First-principles data

crystal & symmetry & case & functional & remark & result \\
\hline
Li$_{3}$Au & No. 225 & r2SCAN structure & DFT-HSE06 & the lattice has imaginary phonons at 295 K in one or more functionals & product ρλ of resistivity and mean free path (constant mean free path) 12.0 ×10⁻¹⁶ Ω m² \\
NbPtGe & No. 62 & r2SCAN structure, axes b < a < c & LAK & - & product ρλ of resistivity and mean free path (constant mean free path, along a) 21.4 ×10⁻¹⁶ Ω m²; product ρλ of resistivity and mean free path (constant mean free path, along b) 22.0 ×10⁻¹⁶ Ω m²; product ρλ of resistivity and mean free path (constant mean free path, along c) 18.4 ×10⁻¹⁶ Ω m²; product ρλ of resistivity and mean free path (constant mean free path, from the conductivity's mean over directions) 20.5 ×10⁻¹⁶ Ω m² \\
Hf$_{3}$Au$_{2}$Al & No. 227 & r2SCAN structure & DFT-r2SCAN & - & product ρλ of resistivity and mean free path (constant mean free path) 30.4 ×10⁻¹⁶ Ω m² \\
B19 MoIr & No. 51 & r2SCAN structure, axes b < a < c & DFT-PBEsol & - & product ρλ of resistivity and mean free path (constant mean free path, along a) 6.33 ×10⁻¹⁶ Ω m²; product ρλ of resistivity and mean free path (constant mean free path, along b) 6.18 ×10⁻¹⁶ Ω m²; product ρλ of resistivity and mean free path (constant mean free path, along c) 8.39 ×10⁻¹⁶ Ω m²; product ρλ of resistivity and mean free path (constant mean free path, from the conductivity's mean over directions) 6.83 ×10⁻¹⁶ Ω m² \\
δ-NbH$_{2}$ & - & r2SCAN structure & LAK & - & product ρλ of resistivity and mean free path (constant mean free path) 8.07 ×10⁻¹⁶ Ω m² \\
LuNiC2 & Amm2 & - & DFT-r2SCAN & not checked against measurements; the lattice has imaginary phonons at 295 K in one or more functionals & product ρλ of resistivity and mean free path (constant mean free path, along a) 9.93 ×10⁻¹⁶ Ω m²; product ρλ of resistivity and mean free path (constant mean free path, along b) 36.9 ×10⁻¹⁶ Ω m²; product ρλ of resistivity and mean free path (constant mean free path, along c) 67.9 ×10⁻¹⁶ Ω m²; product ρλ of resistivity and mean free path (constant mean free path, averaged over directions) 21.1 ×10⁻¹⁶ Ω m² \\
Li$_{5}$In$_{4}$ & No. 164 & r2SCAN structure & DFT-r2SCAN & - & product ρλ of resistivity and mean free path (constant mean free path, along a) 24.6 ×10⁻¹⁶ Ω m²; product ρλ of resistivity and mean free path (constant mean free path, along c) 24.1 ×10⁻¹⁶ Ω m²; product ρλ of resistivity and mean free path (constant mean free path, from the conductivity's mean over directions) 24.4 ×10⁻¹⁶ Ω m² \\
SrAg & No. 62 & r2SCAN structure, axes b < c < a & DFT-PBEsol & - & product ρλ of resistivity and mean free path (constant mean free path, along a) 20.6 ×10⁻¹⁶ Ω m²; product ρλ of resistivity and mean free path (constant mean free path, along b) 17.6 ×10⁻¹⁶ Ω m²; product ρλ of resistivity and mean free path (constant mean free path, along c) 30.8 ×10⁻¹⁶ Ω m²; product ρλ of resistivity and mean free path (constant mean free path, from the conductivity's mean over directions) 21.8 ×10⁻¹⁶ Ω m² \\
CaZn$_{5}$ & No. 191 & - & DFT-HSE06 & not checked against measurements & product ρλ of resistivity and mean free path (constant mean free path, along a) 12.4 ×10⁻¹⁶ Ω m²; product ρλ of resistivity and mean free path (constant mean free path, along c) 11.2 ×10⁻¹⁶ Ω m²; product ρλ of resistivity and mean free path (constant mean free path, averaged over directions) 12.0 ×10⁻¹⁶ Ω m² \\
KAu$_{4}$In$_{6}$ & No. 187 & r2SCAN structure & DFT-r2SCAN & - & product ρλ of resistivity and mean free path (constant mean free path, along a) 21.6 ×10⁻¹⁶ Ω m²; product ρλ of resistivity and mean free path (constant mean free path, along c) 13.3 ×10⁻¹⁶ Ω m²; product ρλ of resistivity and mean free path (constant mean free path, from the conductivity's mean over directions) 17.8 ×10⁻¹⁶ Ω m² \\
BaAg$_{2}$As$_{2}$ & No. 139 & r2SCAN structure & DFT-r2SCAN & - & product ρλ of resistivity and mean free path (constant mean free path, along a) 50.9 ×10⁻¹⁶ Ω m²; product ρλ of resistivity and mean free path (constant mean free path, along c) 26.5 ×10⁻¹⁶ Ω m²; product ρλ of resistivity and mean free path (constant mean free path, from the conductivity's mean over directions) 39.0 ×10⁻¹⁶ Ω m² \\
Lu2Pd2Pb & P4/mbm & r2SCAN structure & r2SCAN+SOC & - & product ρλ of resistivity and mean free path (constant mean free path, along a) 19.8 ×10⁻¹⁶ Ω m²; product ρλ of resistivity and mean free path (constant mean free path, along c) 11.3 ×10⁻¹⁶ Ω m²; product ρλ of resistivity and mean free path (constant mean free path, from the conductivity's mean over directions) 15.8 ×10⁻¹⁶ Ω m² \\
LaNi$_{2}$AsN & No. 63 & r2SCAN structure, axes a < c < b & LAK & - & product ρλ of resistivity and mean free path (constant mean free path, along a) 12.9 ×10⁻¹⁶ Ω m²; product ρλ of resistivity and mean free path (constant mean free path, along b) 19.7 ×10⁻¹⁶ Ω m²; product ρλ of resistivity and mean free path (constant mean free path, along c) 13.4 ×10⁻¹⁶ Ω m²; product ρλ of resistivity and mean free path (constant mean free path, from the conductivity's mean over directions) 14.8 ×10⁻¹⁶ Ω m² \\
NbRhSi & Pnma & r2SCAN structure, axes b < a < c & DFT-PBEsol & - & product ρλ of resistivity and mean free path (constant mean free path, along a) 55.9 ×10⁻¹⁶ Ω m²; product ρλ of resistivity and mean free path (constant mean free path, along b) 37.7 ×10⁻¹⁶ Ω m²; product ρλ of resistivity and mean free path (constant mean free path, along c) 52.7 ×10⁻¹⁶ Ω m²; product ρλ of resistivity and mean free path (constant mean free path, from the conductivity's mean over directions) 47.3 ×10⁻¹⁶ Ω m² \\
La$_{3}$Pt$_{2}$ & No. 148 & r2SCAN structure & LAK & - & product ρλ of resistivity and mean free path (constant mean free path, along a) 27.7 ×10⁻¹⁶ Ω m²; product ρλ of resistivity and mean free path (constant mean free path, along c) 26.5 ×10⁻¹⁶ Ω m²; product ρλ of resistivity and mean free path (constant mean free path, from the conductivity's mean over directions) 27.3 ×10⁻¹⁶ Ω m² \\
BaCu6As2 & P4/mmm & r2SCAN structure & LAK & - & product ρλ of resistivity and mean free path (constant mean free path, along a) 16.0 ×10⁻¹⁶ Ω m²; product ρλ of resistivity and mean free path (constant mean free path, along c) 24.8 ×10⁻¹⁶ Ω m²; product ρλ of resistivity and mean free path (constant mean free path, from the conductivity's mean over directions) 18.1 ×10⁻¹⁶ Ω m² \\